Computed values

| crystal | symmetry | method | result |
|---|---|---|---|
| Bi$_{2}$TeO$_{6}$ | No. 150 | r²SCAN | ρ 7.88 g cm⁻³; energy above the lowest-energy combination of other phases -20 meV atom⁻¹; cohesion energy 3.91 eV atom⁻¹ |
| Mn$_{16}$O$_{48}$BrCl$_{15}$ | No. 6 | HSE06+D3 | ρ 2.64 g cm⁻³ |